Calculated properties

## pair of neutral Co and Ni atoms in vacuum, energies in the center-of-mass system, classical scattering by the repulsive branch of the lowest state identified
scalar-relativistic ωB97M-V results
remark: not checked against measurements
transport cross section at 100 eV: 3.16 Å²
transport cross section at 300 eV: 1.97 Å²
transport cross section at 1000 eV: 1.06 Å²
transport cross section at 3000 eV: 0.565 Å²